{"compound": "ZnSr3O4", "space_group": "Pm-3m, #221", "method": "GGA-PBEsol", "formation energy from the elements [eV per atom]": -2.29}
{"compound": "Ge2SnTiO6", "space_group": "P4/mmm, #123", "method": "MS2", "remark": "doubtful: it includes the strain energy of another functional's geometry", "formation energy from the elements [eV per atom]": -1.64}
{"compound": "CdZnSSe", "space_group": "P3m1", "method": "GGA-PBE", "formation energy from the elements [eV per atom]": -0.65}
{"compound": "BaCaHf2O6", "space_group": "P4/mmm", "method": "GGA-PBE", "formation energy from the elements [eV per atom]": -3.26}
{"compound": "GaAl2As3", "space_group": "Imm2, #44", "method": "DFT-LDA", "formation energy from the elements [eV per atom]": -0.41}
{"compound": "CuSe (copper(II) selenide)", "space_group": "Fm-3m, #225", "method": "GGA-PBE", "formation energy from the elements [eV per atom]": -0.06, "experiment": "CuSe (P63/mmc): formation enthalpy -39.5 kJ/mol (298 K)"}
{"compound": "TaSbS5", "space_group": "I4mm", "method": "SevenNet-l3i5 (machine-learned potential)", "formation energy from the elements [eV per atom]": -0.11}
{"compound": "In3AsSb2", "space_group": "Imm2", "method": "PET-MAD-S 1.6 (machine-learned potential)", "formation energy from the elements [eV per atom]": -0.27}
{"compound": "NbS2 (niobium disulfide)", "space_group": "P63mc, #186", "method": "PBE+D3(BJ)", "formation energy from the elements [eV per atom]": -1.13, "experiment": "NbS2 (phase not stated): formation enthalpy -356 kJ/mol (298.15 K)"}
{"compound": "Ti2Hf3O10", "space_group": "I4/mmm, #139", "method": "rSCAN", "formation energy from the elements [eV per atom]": -3.53}
{"compound": "In2AlP2As", "space_group": "P3m1", "method": "GGA-PBEsol", "formation energy from the elements [eV per atom]": -0.27}
{"compound": "Ti2ZrPb3O9", "space_group": "Pm, #6", "method": "optB88-vdW", "remark": "doubtful: it includes the strain energy of another functional's geometry", "formation energy from the elements [eV per atom]": -2.66}
{"compound": "PtSn2HfSe8", "space_group": "C2/m, #12", "method": "MACE-MPA-0 (machine-learned potential)", "formation energy from the elements [eV per atom]": -0.57}
{"compound": "NiLiSSe", "space_group": "P3m1, #156", "method": "RPBE", "remark": "doubtful: it includes the strain energy of another functional's geometry", "formation energy from the elements [eV per atom]": -0.49}
{"compound": "HfCr2", "space_group": "P63/mmc", "method": "SCAN", "remark": "doubtful: it includes the strain energy of another functional's geometry", "formation energy from the elements [eV per atom]": -0.05}
{"compound": "LuRbAsI", "space_group": "R3m, #160", "method": "PBE+D3(BJ)", "formation energy from the elements [eV per atom]": -1.35}
{"compound": "PbZr2SiO8", "space_group": "I-4m2, #119", "method": "GGA-PBE", "remark": "doubtful: it includes the strain energy of another functional's geometry", "formation energy from the elements [eV per atom]": -2.45}
{"compound": "AlIn5P2Sb4", "space_group": "P3m1, #156", "method": "GGA-PBEsol", "remark": "doubtful: it includes the strain energy of another functional's geometry", "formation energy from the elements [eV per atom]": -0.08}
{"compound": "CoRu2", "space_group": "P-62m, #189", "method": "PET-OMat-S (machine-learned potential)", "formation energy from the elements [eV per atom]": 0.10}
{"compound": "GaAlPBi", "space_group": "Pmm2", "method": "PET-MAD-S 1.6 (machine-learned potential)", "formation energy from the elements [eV per atom]": -0.20}
{"compound": "Al6Se5S", "space_group": "Cm, #8", "method": "rev-vdW-DF2", "formation energy from the elements [eV per atom]": -0.78}
{"compound": "PbHfSr2O6", "space_group": "P4/mmm, #123", "method": "MACE-MPA-0 (machine-learned potential)", "formation energy from the elements [eV per atom]": -2.64}
{"compound": "NbRbNCl", "space_group": "P-6m2, #187", "method": "MACE-MPA-0 (machine-learned potential)", "formation energy from the elements [eV per atom]": -0.42}
{"compound": "Ga2ZrCaSi2", "space_group": "Imm2, #44", "method": "PET-OMat-S (machine-learned potential)", "formation energy from the elements [eV per atom]": -0.36}